DFT results

## Sr12Pd6Bi (Im-3)
r2SCAN results
partial DOS of Sr 4d states at EF per eV and Sr atom: 0.60
partial DOS of Pd 4d states at EF per eV and Pd atom: 0.11
partial DOS of Bi 6s states at EF per eV and Bi atom: 0.015
partial DOS of Bi 6p states at EF per eV and Bi atom: 0.32

## cubic Pt6Al2B (Fm-3m, no. 225)
r2SCAN results
partial DOS of Pt 5d states at EF per eV and Pt atom: 0.44
partial DOS of Al 3p states at EF per eV and Al atom: 0.40
partial DOS of B 2p states at EF per eV and B atom: 0.21

## tetragonal HfZr5Ru4 (P4/mmm, no. 123)
r2SCAN results
partial DOS of Hf 5d states at EF per eV and Hf atom: 0.75
partial DOS of Zr 4d states at EF per eV and Zr atom: 0.39
partial DOS of Ru 4d states at EF per eV and Ru atom: 0.21

## orthorhombic IrPdZnIn (Pmmm, no. 47)
r2SCAN results
partial DOS of Ir 5d states at EF per eV and Ir atom: 0.48
partial DOS of Pd 4d states at EF per eV and Pd atom: 0.083
partial DOS of Zn 3d states at EF per eV and Zn atom: 0.010
partial DOS of In 5s states at EF per eV and In atom: 0.045
partial DOS of In 5p states at EF per eV and In atom: 0.20

## Ho3WB7 (Cmcm)
r2SCAN results
partial DOS of Ho 5d states at EF per eV and Ho atom: 0.18
partial DOS of W 5d states at EF per eV and W atom: 0.29
partial DOS of B 2p states at EF per eV and B atom: 0.049

## monoclinic Y6InGe2Se3 (C2/m, no. 12)
r2SCAN+rVV10 results
partial DOS of Y 4d states at EF per eV and Y atom: 0.43
partial DOS of In 5s states at EF per eV and In atom: 0.004
partial DOS of In 5p states at EF per eV and In atom: 0.75
partial DOS of Ge 4s states at EF per eV and Ge atom: 0.005
partial DOS of Ge 4p states at EF per eV and Ge atom: 0.26
partial DOS of Se 4p states at EF per eV and Se atom: 0.041

## ScMg2Pd2Ga (Pmc21)
r2SCAN results
partial DOS of Sc 3d states at EF per eV and Sc atom: 0.82
partial DOS of Pd 4d states at EF per eV and Pd atom: 0.14
partial DOS of Ga 4s states at EF per eV and Ga atom: 0.061
partial DOS of Ga 4p states at EF per eV and Ga atom: 0.60

## monoclinic Zr2PtGa2 (C2/m, no. 12)
r2SCAN results
partial DOS of Zr 4d states at EF per eV and Zr atom: 1.32
partial DOS of Pt 5d states at EF per eV and Pt atom: 0.40
partial DOS of Ga 4s states at EF per eV and Ga atom: 0.020
partial DOS of Ga 4p states at EF per eV and Ga atom: 0.28

## HfZr14Ti (Amm2)
r2SCAN results
partial DOS of Hf 5d states at EF per eV and Hf atom: 0.89
partial DOS of Zr 4d states at EF per eV and Zr atom: 1.01
partial DOS of Ti 3d states at EF per eV and Ti atom: 1.02

## monoclinic ScPtP (P21/m, no. 11)
r2SCAN results
partial DOS of Sc 3d states at EF per eV and Sc atom: 0.30
partial DOS of Pt 5d states at EF per eV and Pt atom: 0.11
partial DOS of P 3p states at EF per eV and P atom: 0.082

## rhombohedral Sc3MgIr4 (R-3m, no. 166)
r2SCAN results
partial DOS of Sc 3d states at EF per eV and Sc atom: 0.37
partial DOS of Ir 5d states at EF per eV and Ir atom: 0.20

## trigonal CoPt2 (P-3m1, no. 164)
r2SCAN results
partial DOS of Co 3d states at EF per eV and Co atom: 1.24
partial DOS of Pt 5d states at EF per eV and Pt atom: 0.52

## monoclinic IrGe13Si17P (Pm, no. 6)
r2SCAN results
partial DOS of Ir 5d states at EF per eV and Ir atom: 0.58
partial DOS of Ge 4s states at EF per eV and Ge atom: 0.007
partial DOS of Ge 4p states at EF per eV and Ge atom: 0.038
partial DOS of Si 3p states at EF per eV and Si atom: 0.043
partial DOS of P 3p states at EF per eV and P atom: 0.29

## cubic Tl2RhBr6 (Fm-3m, no. 225)
r2SCAN+rVV10 results
partial DOS of Tl 6s states at EF per eV and Tl atom: 0.13
partial DOS of Tl 6p states at EF per eV and Tl atom: 0.054
partial DOS of Rh 4d states at EF per eV and Rh atom: 2.55
partial DOS of Br 4p states at EF per eV and Br atom: 0.66

## Ni2Pt3Zn4 (C2/m)
r2SCAN results
partial DOS of Ni 3d states at EF per eV and Ni atom: 0.71
partial DOS of Pt 5d states at EF per eV and Pt atom: 0.31
partial DOS of Zn 3d states at EF per eV and Zn atom: 0.011

## orthorhombic MgPd6Pt5 (Cmmm, no. 65)
r2SCAN results
partial DOS of Pd 4d states at EF per eV and Pd atom: 1.28
partial DOS of Pt 5d states at EF per eV and Pt atom: 1.20